At the LAK with a full core hole on r2SCAN geometries level, an O atom (neighbours Ga at 1.99 Å (which has 5 O), In at 2.09 Å (4 O), In at 2.15 Å (5 O), In at 2.65 Å (6 O)) in amorphous In-Ga oxide (In:Ga = 2:1) (defect-free, quenched sample 4, rearranged to a lower form, 1 eV broadening, energy scale calibrated to ZnO's measured peak) (remark: not checked against measurements; a learned potential made the glass) shows an O K-edge XANES peak height (absolute cross section, peak 1 of 3) of 0.66 Mb, a cross section at the 2nd of 3 maxima in the O K-edge NEXAFS of 0.63 Mb and an O K-edge XANES intensity at the top of peak 3 of 3 (as a cross section) of 0.79 Mb.